[GGA-PBEsol] 2H-barium nickelate, +1% biaxial strain in the (0001) plane: lowest q = 0 optical phonon frequency ν_opt (minus sign if imaginary) = -27.68 cm-1
[r²SCAN] Cs4Pt2S2TeSe in Cm: lowest q = 0 optical phonon frequency ν_opt (minus sign if imaginary) = 35.07 cm-1
[HSE] sodium metaborate (NaBO2) in Cmc2_1, +1.5% uniaxial strain along [010]: lowest q = 0 optical phonon frequency ν_opt (minus sign if imaginary) = 66.76 cm-1
[PET-OMAD-S (machine-learned potential)] SrAu2Ga in C2/m, on the lattice of SrCu2Ga: lowest q = 0 optical phonon frequency ν_opt (minus sign if imaginary) = 82.46 cm-1